Relaxed structures from a DFT study of atomic Cl adsorbed on Si-terminated MnP-type RhSi(011) (axes b < a < c) precovered with 12.6 Si per nm²

They can include metastable forms and reference structures, such as a clean host or a free molecule. Learned potentials proposed many of the starting structures, and made any amorphous part.

A slab (ClRh48Si68), relaxed in rev-vdW-DF2 with the first 48 atoms held:
117
Lattice="13.2151 0 0 -5.5688 11.9845 0 0 0 25" pbc="T T F"
Si 12.645 1.027 6
Si 5.431 1.414 6
Si 7.949 4.023 6
Si 0.735 4.41 6
Si 3.253 7.019 6
Si 9.255 7.406 6
Si -1.443 10.016 6
Si 4.559 10.403 6
Rh 10.353 0.718 6.726
Rh 1.421 2.201 6.726
Rh 5.657 3.714 6.726
Rh 9.94 5.197 6.726
Rh 0.961 6.71 6.726
Rh 5.244 8.194 6.726
Rh -3.735 9.707 6.726
Rh 0.548 11.19 6.726
Rh 3.475 0.243 6.992
Rh 7.711 1.756 6.992
Rh -1.221 3.239 6.992
Rh 3.015 4.752 6.992
Rh 7.298 6.235 6.992
Rh -1.681 7.748 6.992
Rh 2.602 9.231 6.992
Rh 6.838 10.744 6.992
Si 3.701 2.543 7.718
Si 9.702 2.93 7.718
Si -0.995 5.539 7.718
Si 5.006 5.926 7.718
Si 7.524 8.535 7.718
Si 0.31 8.922 7.718
Si 2.828 11.531 7.718
Si -4.386 11.918 7.718
Si 0.161 2.173 8.795
Si 6.162 2.559 8.795
Si 8.68 5.169 8.795
Si 1.466 5.556 8.795
Si 3.984 8.165 8.795
Si -3.23 8.552 8.795
Si -0.712 11.161 8.795
Si 5.289 11.548 8.795
Rh 6.848 0.35 9.521
Rh 11.084 1.863 9.521
Rh 2.152 3.346 9.521
Rh 6.388 4.859 9.521
Rh -2.544 6.343 9.521
Rh 1.692 7.856 9.521
Rh 5.975 9.339 9.521
Rh -3.004 10.852 9.521
Rh 4.215 1.408 9.773
Rh 8.452 2.933 9.824
Rh -0.472 4.405 9.802
Rh 3.763 5.914 9.815
Rh 8.056 7.4 9.793
Rh -0.95 8.902 9.784
Rh 3.343 10.388 9.766
Rh 7.586 11.928 9.757
Si 9.103 0.703 10.528
Si 1.927 1.103 10.482
Si 4.444 3.684 10.547
Si 10.455 4.092 10.489
Si -0.282 6.713 10.52
Si 5.806 7.052 10.503
Si 8.243 9.712 10.465
Si 1.073 10.063 10.473
Si 4.745 9.38 11.545
Si 5.615 0.403 11.578
Si 11.613 0.797 11.568
Si 0.955 3.393 11.606
Si 9.447 6.375 11.633
Si 2.24 6.76 11.575
Si -2.492 9.699 11.583
Si 6.948 3.829 11.667
Rh 3.292 0.054 12.23
Rh 6.763 10.612 12.226
Rh 7.614 1.556 12.391
Rh -1.366 3.056 12.366
Rh 2.921 4.551 12.444
Rh -1.766 7.542 12.415
Rh 2.485 9.089 12.354
Rh -0.231 10.066 12.449
Rh 7.163 6.129 12.452
Rh 4.486 7.065 12.547
Rh 8.741 8.563 12.538
Rh 0.679 1.118 12.611
Rh 9.207 4.066 12.559
Rh 0.28 5.564 12.597
Rh 4.099 11.548 12.63
Rh 4.985 2.602 12.664
Si 1.71 11.28 13.236
Si 2.662 2.294 13.349
Si 5.223 4.864 13.349
Si -2.044 5.323 13.339
Si 0.557 7.929 13.312
Si 6.392 8.407 13.266
Si -4.161 10.857 13.269
Si 9.979 1.829 13.365
Si -0.514 2.22 14.402
Si 1.915 5.502 14.409
Si 5.597 10.432 14.385
Si 6.539 1.41 14.533
Si 3.067 7.699 14.473
Si -1.942 11.297 14.558
Si 3.255 10.06 14.73
Si 7.371 11.903 14.845
Si 9.029 4.905 14.857
Si 7.621 6.812 14.877
Si -1.99 7.757 14.88
Si 4.147 1.551 15.015
Si 8.553 2.606 15.032
Si -0.191 4.495 14.963
Si 5.205 6.49 15.034
Si 9.065 8.646 15.012
Si -0.347 9.55 15.01
Si 1.39 11.159 15.788
Si -2.114 5.591 15.899
Si -3.964 10.828 15.874
Cl 4.177 2.465 16.913

A slab (ClRh48Si68), relaxed in rev-vdW-DF2 with the first 48 atoms held:
117
Lattice="13.2151 0 0 -5.5688 11.9845 0 0 0 25" pbc="T T F"
Si 12.645 1.027 6
Si 5.431 1.414 6
Si 7.949 4.023 6
Si 0.735 4.41 6
Si 3.253 7.019 6
Si 9.255 7.406 6
Si -1.443 10.016 6
Si 4.559 10.403 6
Rh 10.353 0.718 6.726
Rh 1.421 2.201 6.726
Rh 5.657 3.714 6.726
Rh 9.94 5.197 6.726
Rh 0.961 6.71 6.726
Rh 5.244 8.194 6.726
Rh -3.735 9.707 6.726
Rh 0.548 11.19 6.726
Rh 3.475 0.243 6.992
Rh 7.711 1.756 6.992
Rh -1.221 3.239 6.992
Rh 3.015 4.752 6.992
Rh 7.298 6.235 6.992
Rh -1.681 7.748 6.992
Rh 2.602 9.231 6.992
Rh 6.838 10.744 6.992
Si 3.701 2.543 7.718
Si 9.702 2.93 7.718
Si -0.995 5.539 7.718
Si 5.006 5.926 7.718
Si 7.524 8.535 7.718
Si 0.31 8.922 7.718
Si 2.828 11.531 7.718
Si -4.386 11.918 7.718
Si 0.161 2.173 8.795
Si 6.162 2.559 8.795
Si 8.68 5.169 8.795
Si 1.466 5.556 8.795
Si 3.984 8.165 8.795
Si -3.23 8.552 8.795
Si -0.712 11.161 8.795
Si 5.289 11.548 8.795
Rh 6.848 0.35 9.521
Rh 11.084 1.863 9.521
Rh 2.152 3.346 9.521
Rh 6.388 4.859 9.521
Rh -2.544 6.343 9.521
Rh 1.692 7.856 9.521
Rh 5.975 9.339 9.521
Rh -3.004 10.852 9.521
Rh 4.217 1.401 9.777
Rh 8.449 2.929 9.82
Rh -0.474 4.403 9.803
Rh 3.758 5.91 9.806
Rh 8.059 7.396 9.793
Rh -0.952 8.908 9.776
Rh 3.346 10.397 9.757
Rh 7.589 11.933 9.765
Si 8.237 9.721 10.449
Si 9.098 0.709 10.534
Si 1.946 1.084 10.509
Si 4.451 3.688 10.545
Si 10.451 4.086 10.492
Si -0.293 6.714 10.509
Si 5.816 7.038 10.501
Si 1.062 10.079 10.462
Si 4.734 9.352 11.54
Si 5.617 0.402 11.586
Si 11.614 0.785 11.568
Si 0.95 3.379 11.6
Si 9.438 6.352 11.636
Si 2.218 6.735 11.574
Si -2.492 9.737 11.596
Si 6.925 3.818 11.69
Rh 6.752 10.598 12.238
Rh 2.434 9.078 12.263
Rh 3.318 0.102 12.371
Rh 7.62 1.545 12.421
Rh -1.369 3.038 12.378
Rh -1.776 7.526 12.384
Rh -0.252 10.055 12.442
Rh 2.918 4.542 12.456
Rh 7.154 6.133 12.474
Rh 4.418 7.062 12.461
Rh 8.738 8.544 12.478
Rh 0.679 1.107 12.616
Rh 4.991 2.596 12.629
Rh 9.205 4.053 12.562
Rh 0.274 5.547 12.582
Rh 4.082 11.505 12.601
Si 6.396 8.342 13.249
Si 1.703 11.254 13.233
Si 2.659 2.333 13.341
Si -2.043 5.31 13.346
Si 0.558 7.927 13.279
Si -4.168 10.821 13.257
Si 9.97 1.793 13.361
Si 5.203 4.899 13.4
Si -0.527 2.186 14.409
Si 1.896 5.572 14.371
Si 5.546 10.338 14.367
Si 6.494 1.388 14.563
Si 3.187 9.728 14.584
Si -1.942 11.164 14.601
Si 3.568 7.332 14.729
Si -2.049 7.702 14.843
Si 7.322 11.833 14.792
Si 9.048 4.829 14.887
Si 7.535 6.639 14.927
Si 4.121 1.454 15.01
Si 8.547 2.535 15.041
Si -0.16 4.467 14.973
Si 8.964 8.521 14.965
Si -0.344 9.429 15.004
Si 5.35 5.919 15.559
Si 1.442 10.999 15.74
Si -4.028 10.708 15.823
Si -2.104 5.554 15.895
Cl 5.19 4.964 17.418

A slab (ClRh48Si68), relaxed in rev-vdW-DF2 with the first 48 atoms held:
117
Lattice="13.2151 0 0 -5.5688 11.9845 0 0 0 25" pbc="T T F"
Si 12.645 1.027 6
Si 5.431 1.414 6
Si 7.949 4.023 6
Si 0.735 4.41 6
Si 3.253 7.019 6
Si 9.255 7.406 6
Si -1.443 10.016 6
Si 4.559 10.403 6
Rh 10.353 0.718 6.726
Rh 1.421 2.201 6.726
Rh 5.657 3.714 6.726
Rh 9.94 5.197 6.726
Rh 0.961 6.71 6.726
Rh 5.244 8.194 6.726
Rh -3.735 9.707 6.726
Rh 0.548 11.19 6.726
Rh 3.475 0.243 6.992
Rh 7.711 1.756 6.992
Rh -1.221 3.239 6.992
Rh 3.015 4.752 6.992
Rh 7.298 6.235 6.992
Rh -1.681 7.748 6.992
Rh 2.602 9.231 6.992
Rh 6.838 10.744 6.992
Si 3.701 2.543 7.718
Si 9.702 2.93 7.718
Si -0.995 5.539 7.718
Si 5.006 5.926 7.718
Si 7.524 8.535 7.718
Si 0.31 8.922 7.718
Si 2.828 11.531 7.718
Si -4.386 11.918 7.718
Si 0.161 2.173 8.795
Si 6.162 2.559 8.795
Si 8.68 5.169 8.795
Si 1.466 5.556 8.795
Si 3.984 8.165 8.795
Si -3.23 8.552 8.795
Si -0.712 11.161 8.795
Si 5.289 11.548 8.795
Rh 6.848 0.35 9.521
Rh 11.084 1.863 9.521
Rh 2.152 3.346 9.521
Rh 6.388 4.859 9.521
Rh -2.544 6.343 9.521
Rh 1.692 7.856 9.521
Rh 5.975 9.339 9.521
Rh -3.004 10.852 9.521
Rh 4.212 1.396 9.791
Rh 8.451 2.926 9.811
Rh -0.474 4.402 9.795
Rh 3.766 5.914 9.821
Rh 8.065 7.401 9.79
Rh -0.952 8.928 9.78
Rh 3.341 10.385 9.772
Rh 7.593 11.932 9.768
Si 9.099 0.704 10.531
Si 1.948 1.073 10.532
Si 4.441 3.685 10.537
Si 10.447 4.09 10.498
Si -0.308 6.745 10.455
Si 5.814 7.052 10.489
Si 8.256 9.714 10.466
Si 1.077 10.064 10.482
Si 4.737 9.371 11.545
Si 5.608 0.38 11.585
Si 11.618 0.782 11.575
Si 0.947 3.364 11.601
Si 2.25 6.759 11.555
Si -2.489 9.762 11.62
Si 6.939 3.793 11.663
Si 9.465 6.354 11.665
Rh 6.755 10.597 12.224
Rh 3.326 0.096 12.426
Rh 7.617 1.541 12.398
Rh -1.359 3.039 12.38
Rh 2.909 4.561 12.45
Rh 0.271 5.546 12.414
Rh 7.156 6.103 12.408
Rh -1.774 7.548 12.407
Rh 2.482 9.055 12.384
Rh 4.491 7.051 12.535
Rh 8.728 8.548 12.531
Rh -0.225 10.035 12.458
Rh 0.686 1.113 12.641
Rh 4.979 2.577 12.618
Rh 9.199 4.05 12.567
Rh 4.085 11.521 12.62
Si 9.967 1.81 13.338
Si 5.22 4.834 13.328
Si -1.967 5.261 13.306
Si 0.52 7.869 13.259
Si 6.388 8.397 13.269
Si -4.173 10.839 13.304
Si 1.701 11.271 13.25
Si 2.657 2.356 13.376
Si 1.691 5.559 14.327
Si -0.437 2.324 14.414
Si 5.584 10.451 14.383
Si 3.073 7.62 14.476
Si 6.483 1.427 14.553
Si 3.247 10.004 14.723
Si -1.984 11.28 14.713
Si 7.703 6.744 14.795
Si 9.102 4.834 14.909
Si -1.899 7.759 14.891
Si 7.348 11.952 14.851
Si 8.55 2.551 15.023
Si 5.279 6.48 14.99
Si 9.122 8.599 14.981
Si -0.338 9.603 14.994
Si 4.129 1.561 15.075
Si 0.113 4.286 15.7
Si -1.967 5.527 15.726
Si 1.403 11.153 15.787
Si -4.038 10.771 15.886
Cl 0.837 3.776 17.605
